Computed values

compound & symmetry & theory & CBM effective mass [m_e] \\
\hline
K2La2SSe3 & P3m1 & OFR2 & 0.70 \\